Computed values

crystal	symmetry	system	functional	remark	result
AcRh2Sn	R-3m	119Sn Mössbauer spectrum	DFT-r2SCAN	-	Sn Mössbauer isomer shift with respect to CaSnO3 or SnO2 1.59 mm/s; ΔEQ(Sn) -1.30 mm/s; main component Vzz of the EFG tensor at Sn 15.7 ×10²¹ V/m²; EFG asymmetry parameter η at the Sn site 0.00
Zr2Ni2Sn	Cmmm	-	DFT-r2SCAN	-	main component Vzz of the EFG tensor at Zr -3.40 ×10²¹ V/m²; EFG asymmetry parameter η at the Zr site 0.21; magnitude of the Zr quadrupole coupling constant 14.5 MHz; highest Zr NQR frequency 4.30 MHz; main component Vzz of the EFG tensor at Ni 7.34 ×10²¹ V/m²; EFG asymmetry parameter η at the Ni site 0.33
C12H8Cl2N2	P21/c	-	r2SCAN+rVV10	-	density of states effective mass for electrons 9.2 m₀; electron effective density of states (Nc) at room temperature 7e+20 per cm³; gap to the next-higher conduction band 0.00 eV; effective hole mass for density of states calculations 26 m₀; effective DOS Nv (T = 300 K) 3.2e+21 per cm³; energy separation between the two highest valence bands 0.00 eV
Cs3GdSb2O6	P-3m1	-	DFT-r2SCAN	-	electron mass m* in the basal (ab) plane 1.2 m₀; electron mass parallel to the c-axis 5.6 m₀
LaNiRhSbP	P4/nmm	-	DFT-r2SCAN	-	Rh 4d orbital occupancy per atom 8.3; normalized first moment of the occupied Rh 4d projected density of states about EF -2.97 eV; Sb 5s orbital occupancy per atom 1.6; normalized first moment of the occupied Sb 5s projected density of states about EF -10.07 eV; Sb 5p orbital occupancy per atom 3.4; normalized first moment of the occupied Sb 5p projected density of states about EF -4.32 eV
BaPdNpS3	P21/m	-	DFT-r2SCAN	-	mean atomic volume 25.3 A^3/atom
La2SnAs	Cmcm	-	r2SCAN+rVV10	-	rigidity modulus 35.2 GPa; Young's modulus 89.3 GPa; transverse contraction ratio 0.27; ρ_calc 6.35 g cm⁻³; bulk modulus −V(∂P/∂V) 64.8 GPa; universal anisotropic index 0.97
PrIr2Ge2	P4/nmm	-	DFT-r2SCAN	-	average Bader volume of Pr 19.1 Å3; average Bader volume of Ir 22.0 Å3; average Bader volume of Ge 14.5 Å3
Ca2Ni4IrSb3	P-4m2	-	DFT-r2SCAN	-	Ni 3d orbital occupancy per atom 9.0; normalized first moment of the occupied Ni 3d projected density of states about EF -2.01 eV; Ir 5d orbital occupancy per atom 8.3; normalized first moment of the occupied Ir 5d projected density of states about EF -2.63 eV; Sb 5s orbital occupancy per atom 1.7; normalized first moment of the occupied Sb 5s projected density of states about EF -10.30 eV
WRh4Pt7	P-1	-	DFT-r2SCAN	-	Fermi-level density of states g(EF) in the presence of SOC 1.21 per eV per atom; atomization energy per atom with SOC 5.51 eV/atom
NaSm3SiS7	P63	-	DFT-HSE06	4f levels left out	theoretical bandgap energy 2.91 eV
Ho3Co11B4	P6/mmm	-	DFT-r2SCAN	-	average QTAIM charge of Ho 1.54 e; average QTAIM charge of Co -0.24 e; average QTAIM charge of B -0.50 e
MgRh2Zn2Ga2	R-3m	-	DFT-r2SCAN	-	resistivity–mean free path product along the worst axis 16.3 ×10⁻¹⁶ Ω m²
Ba4WN4Cl2	P21/m	-	r2SCAN+rVV10 shifted to the HSE06 gap	-	long-wavelength refractive index 2.08; high-frequency relative permittivity 4.31; real refractive index (589 nm) 2.16; optical anisotropy Δn in the long-wavelength limit 0.035; refractive-index anisotropy at 589 nm 0.044; Vd 18
La3Pd6Al2	Im-3m	-	DFT-r2SCAN	-	formation energy from the elements -0.86 eV/atom
Cs2SrV3F12	C2/m	-	DFT-HSE06	-	theoretical bandgap energy 1.03 eV
LaCu4Si2	Cmmm	-	DFT-r2SCAN	-	La 5d orbital occupancy per atom 2.5; normalized first moment of the occupied La 5d projected density of states about EF -2.72 eV; La 4f orbital occupancy per atom 0.2; normalized first moment of the occupied La 4f projected density of states about EF -2.17 eV; Cu 3d orbital occupancy per atom 9.7; normalized first moment of the occupied Cu 3d projected density of states about EF -3.37 eV
C6H7O2P	Pna21	-	r2SCAN+rVV10	-	mean atomic volume 9.5 A^3/atom
Ca9B2C4Cl8	Cmcm	-	DFT-r2SCAN	-	energy separation between the two highest valence bands 0.00 eV
Y4PtIn3	P4/mmm	-	DFT-r2SCAN	-	average Bader volume of Y 17.4 Å3; average Bader volume of Pt 29.7 Å3; average Bader volume of In 34.1 Å3
TaOBrCl2	C2/m	-	r2SCAN+rVV10	-	density of states effective mass for electrons 3.2 m₀; electron effective density of states (Nc) at room temperature 1.5e+20 per cm³; gap to the next-higher conduction band 0.00 eV; hole mass 6.9 m₀; effective hole mass for density of states calculations 10 m₀; effective DOS Nv (T = 300 K) 8.3e+20 per cm³
LaAgPoS	R-3m	-	DFT-HSE06	-	theoretical lowest direct bandgap 2.02 eV; theoretical energy gap including spin-orbit interaction 1.22 eV; theoretical min. direct gap (incl. SOC) 1.42 eV
Sr3As2 (strontium arsenide)	I-42d	-	r2SCAN+rVV10	-	energy separation between the two highest valence bands 0.00 eV
YPd3Al2	P6/mmm	-	DFT-r2SCAN	-	shortest Pd–Al distance 2.53 angstrom; shortest Y–Al distance 3.20 angstrom